At the r²SCAN level, V_Si near the SiO$_{2}$/Si$_{0.5}$Ge$_{0.5}$(001) interface (Si$_{0.5}$Ge$_{0.5}$ strain-relaxed) (0.8 Å into the Si0.5Ge0.5 from interface 2, at a site bonded to 1 Ge + 2 O + 1 Si) (remark: one site in one model; one charge is only metastable; the defect moves or rebonds away from this site; the same calculation in HSE06 missed its lab check) shows a thermodynamic charge transition level ε(0/-1) referenced to the Si$_{0.5}$Ge$_{0.5}$ valence band maximum of -0.01 eV.